GGA-PBEsol run on rocksalt chromium nitride, substitutional sodium on the chromium site (Na_Cr), site fraction 1/16 (remark: not the ground state; doubtful) finished: total spin moment m_s of the cell = 28.07 Bohr magnetons
r²SCAN+D3(BJ) run on β-vanadium pentoxide (space group P21/m, no. 11), substitutional aluminum on the vanadium site (Al_V) (4-fold site), site fraction 1/8 finished: total spin moment m_s of the cell = 2 Bohr magnetons, maximum atom-resolved spin moment = 0.750 Bohr magnetons
GGA-PBEsol run on GdNbO4 (space group C2/c), Hf substituting for Nb, 1 in 4 finished: total spin moment m_s of the cell = 27 Bohr magnetons, maximum atom-resolved spin moment = 6.850 Bohr magnetons
GGA-PBEsol run on tetragonal AuCs5O2Se (space group P4/mmm, no. 123), substitutional platinum on the gold site (Pt_Au), site fraction 1/4 finished: total spin moment m_s of the cell = 1 Bohr magnetons, maximum atom-resolved spin moment = 0.392 Bohr magnetons